| Crystal | Case | Functional | Remark | Electron affinity [eV] |
|---|---|---|---|---|
| perovskite yttrium chromite | (100) surface, 5.6 Å thick film | r²SCAN | not the ground state | 3.28 |